Simulation summary

G0W0@ωB97X-D3(BJ)//ωB97X-D3(BJ) gives gaseous AlH(NMe3) (name: hydrido(trimethylamine)aluminium) (remark: not checked against measurements) an ionization energy of occupied level 8, counted from the highest, degenerate levels grouped of 17.4 eV, an ionization energy of occupied level 9, counted from the highest, degenerate levels grouped of 20.7 eV, an ionization energy of occupied level 10, counted from the highest, degenerate levels grouped of 23.8 eV and an ionization energy of occupied level 11, counted from the highest, degenerate levels grouped of 29.7 eV.